DFT results

1. Ca₂Au₂Bi [P4/mbm]: r2SCAN+rVV10 ρλ product along the least favorable axis 23.3 ×10⁻¹⁶ Ω m²
2. InTa₅S₈ [C2/m]: DFT (r2SCAN) absorptive part of the interband relative permittivity at 0.5 eV 13, absorptive part of the interband relative permittivity at 0.75 eV 9.6, absorptive part of the interband relative permittivity at 1 eV 13, absorptive part of the interband relative permittivity at 1.25 eV 17, absorptive part of the interband relative permittivity at 1.5 eV 15, absorptive part of the interband relative permittivity at 2 eV 11
3. NiBr₂ (nickel(II) bromide) [R3̄m]: r2SCAN+U+rVV10 in-plane (ab) electron effective mass 2.0 m_e
4. CsAgBaBr₄ [P2₁/m]: r2SCAN + spin-orbit coupling magnitude of the valence-band spin splitting 0.00 meV, coefficient α of the SOC-induced valence-band spin splitting 0.00 eV Å, conduction band spin-splitting energy 0.00 meV, linear spin-splitting coefficient of the conduction band 0.00 eV Å
5. Sr₃ZnIn [Cmcm]: DFT (r2SCAN) CIE L* 80, CIELAB a* (+ red, − green) 8, color parameter b* 1, chroma C* 8
6. Ba₂AuZn₃Ge₄ [P4̄m2]: DFT (r2SCAN) V/N 21.9 Å³/atom
7. Ca₃Rh₂Zn₄ [C2/m]: DFT (r2SCAN) mean Ca Bader volume 14.2 Å3, mean Rh Bader volume 26.4 Å3, mean Zn Bader volume 21.9 Å3
8. Bi2Sn2O7 [Cc]: DFT (r2SCAN) energy separation ΔE to the next valence band 0.00 eV